Calculated properties

| crystal | space group | case | theory | remark | result |
|---|---|---|---|---|---|
| Ni adatom on the mixed Al/Ni-terminated NiAl(211) surface (CsCl structure) | - | bulk-truncated surface | DFT (PBEsol) | not checked against measurements; its lowest form is Ni on Al's site plus Al adatom | ΔEf^eff vs. stoichiometric bulk at 300 °C 0.50 eV |
| one Li atom on a free-standing octahedral (1T) HfS2 monolayer missing one S atom from its upper face | - | - | RPBE on r²SCAN+rVV10 geometries | not checked against measurements; a trap on the path costs more to leave | energy barrier for penetration through the sheet from above, measured from the landing site 1.99 eV; permeation barrier through the sheet from the lower side, relative to the adsorption site where the atom lands 2.19 eV |
| amorphous HfO2 with 6.7 OH per nm², after adsorbing 1.7 HF per nm² | - | reaction HF(g) → HF(surface, split or whole), 1.20 nm² cell | r²SCAN+rVV10 | not checked against measurements; a rebuilt layer, which a real surface needn't reach; one patch of a glass that a learned potential made | mean reaction energy between zero coverage and this coverage -1.68 eV; interval-averaged reaction energy (coverage from 0.8/nm² to the current coverage) -1.67 eV |
| Σ21(4-21)[11-2] STGB in fcc Au | - | - | RPBE | not checked against measurements | W_sep 1.05 J m⁻² |
| amorphous In-Ga oxide (In:Ga = 3:1) | - | O atom (bonded to 3 In and 1 Ga at 1.89 to 2.33 Å), defect-free, quenched sample 3 | r2SCAN meta-GGA | such values missed their lab check; a learned potential made the glass | ¹⁷O quadrupole coupling constant (C_Q) 2.18 MHz; ηQ 0.35 |
| surface decomposition of CH3CH2CH3* to CH3CHCH3* + H* on the Si termination of tetragonal-phase WSi2(112) | - | - | RPBE//rev-vdW-DF2 | not checked against measurements | ΔE_rxn (species adsorbed separately) -0.67 eV |
| the gas-phase dissociative ionization e⁻ + TeOBr → TeBr⁺ + O + 2 e⁻ | - | - | ωB97M-V//ωB97X-D3(BJ) | not checked against measurements | thermochemical threshold at 0 K 12.11 eV |
| amorphous indium-zinc oxide (5:1 In:Zn) | - | O atom (neighbours Zn at 2.07 Å (which has 5 O), In at 2.10 Å (4 O), In at 2.21 Å (5 O), In at 2.22 Å (5 O); 3.75 Å from the defect) at interstitial H (charge -1; as H on metal; nearest metals In at 1.9 Å, In at 1.9 Å, Zn at 2.8 Å, Zn at 2.9 Å and In at 3.1 Å) | LAK on r²SCAN geometries | such values missed their lab check; a learned potential made the glass; usually not the lowest form at this charge; includes a lasting rearrangement of the glass | ¹⁷O quadrupole coupling constant (C_Q) 1.89 MHz; ηQ 0.20 |
| wurtzite GaN | P63mc | Ti on Ga's site, net spin 0 μB at charge +1 and 1 μB at charge 0 | HISS | such values missed their lab check | relaxation energy in charge state +1, from the equilibrium geometry of charge state 0 0.82 eV; Huang-Rhys parameter for charge state +1, from the relaxed geometry of charge state 0 11; energy of the effective phonon mode at charge +1, 1D configuration coordinate for the +1/0 transition 68 meV; relaxation energy in charge state 0, from the equilibrium geometry of charge state +1 0.81 eV; Huang-Rhys parameter for charge state 0, from the relaxed geometry of charge state +1 12; energy of the effective phonon mode at charge 0, 1D configuration coordinate for the +1/0 transition 63 meV |
| SO2 on unpassivated, bare Rh(111) | - | not dissociated, surface concentration 1.01E14 cm-2 | rev-vdW-DF2 | the same calculation in r2SCAN+rVV10 missed its lab check | adsorption energy E_ads (negative = exothermic) -1.88 eV |
| gas-phase dissociative electron attachment e⁻ + SnMe3(SiCl3) → SnMe2(SiCl3)⁻ + CH3 | - | - | PBE0-D3(BJ)//ωB97X-D3(BJ) | not checked against measurements | thermochemical threshold at 0 K 0.30 eV |
| the gas-phase ligand exchange MoH2Cp2 + AlH3 → MoH3Cp + AlH2Cp | - | - | transition-state theory with Eckart tunneling on ωB97M-V//ωB97X-D3(BJ) | not checked against measurements; in ωB97M-V at 300 °C it's limited by the products' separation, so only an upper bound; needs a change of spin, so may be far slower | log10 reaction probability per collision (100 °C, triplet channel, high-pressure limit) -28.5; log10 reaction probability per collision (200 °C, triplet channel, high-pressure limit) -21.5; log10 reaction probability per collision (300 °C, triplet channel, high-pressure limit) -17.0; log10 reaction probability per collision (400 °C, triplet channel, high-pressure limit) -13.8 |
| bare Ru(0001) slab | - | S atom (in C4H9S; bonded to C, and to 3 Ru of the surface) of reacted BuSH (split into C4H9S (on Ru) and H (on Ru)), coverage = 0.99/nm2 | PBEsol ΔSCF on r²SCAN+rVV10 geometries | its lab check passed, but had no case like this; other products may be lower | S 2p3/2 BE (vs. EF, one-point calibration to experiment) 162.88 eV |
| amorphous indium-zinc oxide (1:3 In:Zn) | - | Zn atom (bonded to 4 O; 3.96 Å from the defect) at interstitial H (charge -1; as a hydroxyl; nearest metals Zn at 2.2 Å, Zn at 2.3 Å, In at 2.5 Å, In at 2.6 Å and In at 2.6 Å) | r2SCAN meta-GGA | not checked against measurements; a learned potential made the glass; it may ionize in a larger cell; metals trap two of the electrons, and in HSE06 such forms are almost never as stable as charge +1; includes a lasting rearrangement of the glass; without the cell's charged background, about 0.2 eV higher per unit of positive charge; with the core hole its sign may differ | initial-state ΔBE(Zn 1s) vs. the Zn mean in the defect-free film 0.03 eV; initial-state Zn 1s core-level binding energy shift relative to the same atom in the defect-free structure -0.06 eV |
| gas-phase dissociation GaHEt → GaEt + H | - | - | r²SCAN-D4//ωB97X-D3(BJ) | not checked against measurements | BDE at 0 K 1.82 eV |
| pseudomorphically strained W thin film on an adsorbate-free TaC(100) substrate | - | 1 ML thick | r²SCAN+rVV10 | - | electron work function 4.34 eV; minimum first-layer–substrate C distance 1.98 Å; Bader charge per atom in the first layer 0.14 e; magnitude of the topmost atomic layer's Hirshfeld magnetic moment per atom (spin only) 0.00 μB; surface d-band center vs. EF, top layer 0.13 eV |
| ferroelectric o-phase (Pca21) Hf0.5Zr0.5O2 (001) layer between two grounded Ir (111) contacts | - | 8 cation monolayers, chemically ordered, fcc Ir epitaxially strained to the ferroelectric, atomically sharp interfaces, monodomain, P referenced to the Fm-3m fluorite phase, layers counted along P | r²SCAN+rVV10 | not checked against measurements; the electrode is strained by up to 6.7% | N(EF) in cation plane 1 0.042 per eV per cation; N(EF) in cation plane 2 0.0023 per eV per cation; N(EF) in cation plane 3 0.00020 per eV per cation; N(EF) in cation plane 4 1.4e-05 per eV per cation; N(EF) in cation plane 5 3.3e-05 per eV per cation; N(EF) in cation plane 6 0.00038 per eV per cation |
| Ir(111), with a quarter layer of O in fcc hollows (2×2) | - | surface Ir atom (bonded to O and 9 Ir, and to Ge of the adsorbate; 1.2 Å below the adsorbate-free surface's top heavy atom; one of 3 alike) beside reacted GeCl4 (split into ClGe (on Ir) and 3 × Cl (on Ir)), coverage 0.98 per nm² | RPBE ΔSCF on r²SCAN+rVV10 geometries | its lab check passed, but had no case like this; other products may be lower | Ir 4f7/2 BE (vs. EF, one-point calibration to experiment) 60.68 eV; iridium 4f7/2 core-electron binding energy shift (ΔCEBE) from the same level in the substrate -0.12 eV |
| adsorbate-free Pt(111) | - | one impact of a neutral 6.8 eV Xe atom, projectile launched 30° from the normal, aimed to miss one top-layer platinum atom by 1.38 Å and another by 1.69 Å, 0 K substrate, depths taken from the highest host atom, negative above it | r²SCAN molecular dynamics | one trajectory, not a mean | kinetic energy of the impinging particle at a simulation time of 1.3 fs 6.86 eV; kinetic energy of the impinging particle at a simulation time of 24 fs 6.90 eV; kinetic energy of the impinging particle at a simulation time of 44.4 fs 6.90 eV; kinetic energy of the impinging particle at a simulation time of 65 fs 6.59 eV; kinetic energy of the impinging particle at a simulation time of 86.4 fs 5.42 eV; kinetic energy of the impinging particle at a simulation time of 112.7 fs 1.98 eV |
| aqueous-phase reaction of H3PO4, aided by H3O⁺, with the silicon nitride model compound Si(NH2)2F-NHSiH3 to break the Si–N bond | - | associative route in 1 M pre-associated etchant with 3 extra explicit solvent waters | ωB97M-V/SMD//B3LYP-D4 | this method missed its lab check | ΔG of the reactant complex vs. separated reactants (25 °C) -15.6 kJ/mol; Gibbs free energy at 25 °C of adduct intermediate Int1 referenced to the infinitely separated reactants -45.0 kJ/mol; Gibbs free energy of TS2 (3 H transfers) relative to the separated reactants at 25 °C -37.4 kJ/mol; ΔG(IM2) relative to isolated reactants (adduct, T = 25 °C) -84.7 kJ/mol; free-energy change at 25 °C on going from the isolated reactants to the third transition state (formation of the Si-O bond) -41.7 kJ/mol; ΔG(INT3, adduct) vs. separated reactants at 25 °C -87.9 kJ/mol |
| In-Ga-Zn oxide (amorphous, 1:3:6 metal atomic ratio) | - | O atom (bonded to 2 In and 2 Zn; to 2 In and 1 Zn without the defect; 3.08 Å from the defect) at interstitial H (charge +1; as a hydroxyl; nearest metals Zn at 2.5 Å, In at 2.5 Å, Zn at 2.8 Å, In at 2.8 Å and Zn at 2.8 Å) | HSE06 on r²SCAN geometries | such values missed their lab check; a learned potential made the glass | ¹⁷O quadrupole coupling constant (C_Q) -3.66 MHz |
| gas-phase abstraction pathway from ZnCl2 + CH3 to ZnCl + CH3Cl | - | - | transition-state theory with Eckart tunneling on PW6B95-D3(BJ)//ωB97X-D3(BJ) | - | log10 of the high-pressure-limit rate constant (cm³ molecule⁻¹ s⁻¹) at 100 °C -22.7; log10 of the high-pressure-limit rate constant (cm³ molecule⁻¹ s⁻¹) at 200 °C -20.3; log10 of the high-pressure-limit rate constant (cm³ molecule⁻¹ s⁻¹) at 300 °C -18.8; log10 of the high-pressure-limit rate constant (cm³ molecule⁻¹ s⁻¹) at 400 °C -17.6 |
| gas-phase dissociative electron attachment e⁻ + NbO(OMe) → Nb(OMe)⁻ + O | - | - | r²SCAN-D4//ωB97X-D3(BJ) | not checked against measurements | thermochemical threshold at 0 K 7.06 eV |
| amorphous InGaZnO4 quenched at 3 K/ps | - | In atom (neighbours O at 2.10, 2.15, 2.15, 2.15, 2.21 and 2.52 Å; nearest metal Zn at 2.92 Å; 3.08 Å from the defect) at interstitial H (charge 0; as H on metal; nearest metals Zn at 1.8 Å, Zn at 2.1 Å, In at 2.6 Å, Zn at 2.8 Å and In at 3.1 Å) | r2SCAN meta-GGA | a learned potential made the glass; the structure isn't a minimum in HSE06; this method's Ga and In couplings were 30 to 70% too small in two measured radicals; the isotropic part lacks core polarization; this form is never the stable one in HSE06 | isotropic hyperfine interaction with the indium-115 nucleus -20.4 MHz; smallest-magnitude eigenvalue of the In-115 hyperfine matrix -20.0 MHz; intermediate-magnitude principal value of the ¹¹⁵In hyperfine tensor -20.2 MHz; ¹¹⁵In A-tensor principal value (largest by absolute value) -21.0 MHz |
| an isolated pair of neutral B and Os atoms | - | lowest electronic state found, spin-unrestricted | scalar-relativistic MP2 | unlike r2SCAN's | net unpaired electron count at an internuclear distance of 1.5 Å 1 |
| Ni2Si | Pnma | (111) surface, outer planes as cut: Ni2/Si/Si/Ni at depths of 0.0/0.2/0.4/1.0 Å, axes: 5.0 × 3.7 × 7.0 Å | optB88-vdW//rev-vdW-DF2 | not checked against measurements | surface energy per unit area (at mid-range chemical potentials) 2.17 J m⁻² |
| free pair of neutral rhodium atoms | - | zero of energy at infinitely separated atoms, lowest electronic state obtained | scalar-relativistic ωB97M-V | not checked against measurements | E_int at R = 0.35 Å 8104.5 eV; E_int at R = 0.4 Å 5553.9 eV; E_int at R = 0.45 Å 3945.2 eV; E_int at R = 0.5 Å 2900.7 eV; E_int at R = 0.6 Å 1654.2 eV; E_int at R = 0.7 Å 959.7 eV |
| adsorbate-free Si(001)-(2×1) | - | reaction SiH2Cl2(g) → SiHCl2* + H* (dissociative adsorption; SiHCl2 goes to the P atom and H to the Si atom) at the two atoms of one dimer (bare Si and bare P), 2.36 nm² surface cell | transition-state theory on r²SCAN+rVV10 | this method missed its lab check on barriers; a lower path may exist | common logarithm of the barrier-crossing frequency per free site, in s⁻¹, from the gas at 1 Torr and 400 °C -0.1; common logarithm of the barrier-crossing frequency per free site, in s⁻¹, from the gas at 1 Torr and 600 °C 0.3; common logarithm of the barrier-crossing frequency per free site, in s⁻¹, from the gas at 1 Torr and 800 °C 0.5; common logarithm of the barrier-crossing frequency per free site, in s⁻¹, from the gas at 1 Torr and 1000 °C 0.8; log k (base 10, s⁻¹) referenced to the adsorbed state, T = 400 °C 7.4; log k (base 10, s⁻¹) referenced to the adsorbed state, T = 600 °C 8.3 |
| product complex (PC) for RhCl3 + HI → RhCl2I + HCl (protolysis, gas phase) | - | 2S+1 = 1 | ωB97X-D3(BJ) | - | sum of Hirshfeld atomic charges Σq over the fragment from reactant 1 -0.06 e |
| neutral Cl atom interacting with a neutral Br atom in vacuum | - | zero of energy at infinitely separated atoms, lowest electronic state obtained | scalar-relativistic r²SCAN | not checked against measurements | E_int at R = 1.1 Å 72.34 eV; E_int at R = 1.2 Å 45.60 eV; E_int at R = 1.3 Å 27.92 eV; E_int at R = 1.4 Å 16.39 eV; E_int at R = 1.5 Å 8.938 eV; E_int at R = 1.6 Å 4.180 eV |
| rock-salt yttrium arsenide | - | structure optimized with r2SCAN | HSE06 hybrid DFT | - | average Fermi velocity 6.30 ×10⁵ m/s |
| Ga2O3 (amorphous) | - | O atom (bonded to 3 Ga at 1.84 to 1.94 Å), pristine structure from quench run 2 | LAK on r²SCAN geometries | such values missed their lab check; a learned potential made the glass | ¹⁷O quadrupole coupling constant (C_Q) 4.97 MHz |